Computed values

Q: What does r2SCAN on r2SCAN+rVV10 geometries give for a C atom (bonded to H, 2 C and La; one of 12 alike) of intact adsorbed La(iPrCp)3 on OH-terminated α-cristobalite SiO2(101) bearing 4.9 single Si–OH groups per square nanometer (coverage 0.61 per nm²)?
A: The ground-state q_Bader(C) is -0.11 e and the spread of initial-state C 1s binding-energy shifts over like sites (maximum minus minimum) is 0.30 eV.

Task: estimate the r2SCAN on r2SCAN+rVV10 geometries result for a C atom (bonded to 3 H and C; one of 8 alike) of intact adsorbed Hf(OiPr)4 on (0001)-oriented β-Si3N4 with surface concentrations of 6.0 × 10¹⁴ NH2/cm² and 6.0 × 10¹⁴ NH/cm² (coverage 0.67 per nm²).
Answer: ground-state q_Bader(C) 0.03 e, C Bader charge (core-hole state, incl. hole charge) -1.09 e, extra electrons in the adsorbate's Bader volumes with the core hole relative to the ground state (overestimate of charge transfer) 0.07 and spread of initial-state C 1s binding-energy shifts over like sites (maximum minus minimum) 0.25 eV

Task: estimate the r2SCAN on r2SCAN+rVV10 geometries result for a C atom (in CH3; bonded to 3 H, and to Ir of the surface; one of 2 alike) of reacted InMe3 (split into CH3In (on Ir) and 2 × CH3 (on Ir)) on bare Ir(111) (coverage 0.98 per nm²) (remark: other products may be lower).
Answer: ground-state q_Bader(C) -0.14 e, C Bader charge (core-hole state, incl. hole charge) -1.11 e, extra electrons in the adsorbate's Bader volumes with the core hole relative to the ground state (overestimate of charge transfer) 0.74 and spread of initial-state C 1s binding-energy shifts over like sites (maximum minus minimum) 0.11 eV

Q: What does r2SCAN on r2SCAN+rVV10 geometries give for a C atom (bonded to 3 H and Al; one of 2 alike) of intact adsorbed AlMe2Cl on 4H-SiC(0001), with one OH on each top Si atom (coverage 1.02 per nm²) (remark: an idealized termination)?
A: The ground-state q_Bader(C) is -0.72 e, the C Bader charge (core-hole state, incl. hole charge) is -1.37 e, the extra electrons in the adsorbate's Bader volumes with the core hole relative to the ground state (overestimate of charge transfer) is 0.08 and the spread of initial-state C 1s binding-energy shifts over like sites (maximum minus minimum) is 0.20 eV.